Compound & System & Functional & Remark & Core-level Ru 3d5/2 binding energy (from the Fermi level, calibrated to one measured line) [eV] & Core-level Ru 3d5/2 binding-energy shift (relative to the substrate's own line) [eV] \\
\hline
clean Ru(0001) surface & surface Ru atom (bonded to 9 Ru, and to 2 C of the adsorbate; 0.1 Å above the adsorbate-free surface's top heavy atom; one of 2 alike) beside intact adsorbed CpH, coverage 0.99 per nm² & PBEsol ΔSCF on r2SCAN+rVV10 geometries & its lab check passed, but had no case like this & 279.74 & -0.26 \\